DFT results

r²SCAN predicts that lutetium iridium germanide (LuIrGe) (Pnma, no. 62) has a magnetic moment of 0.00 μB/atom.